First-principles data

[HSE06 hybrid DFT] monoclinic O₂Zr, complex formed by the H interstitial and a native O interstitial, charge 0, spin 1/2, about C1 symmetry, nucleus: Zr with 8 O at 2.10 to 2.40 Å, 2.21 Å from the atom with the most spin (remark: this charge is never the stable one; the isotropic part is numerically unsure by about 3 MHz; the isotropic part lacks core polarization): principal ⁹¹Zr hyperfine value (smallest in size) = 8.96 MHz, principal ⁹¹Zr hyperfine value (middle in size) = 9.62 MHz, principal ⁹¹Zr hyperfine value (largest in size) = 10.9 MHz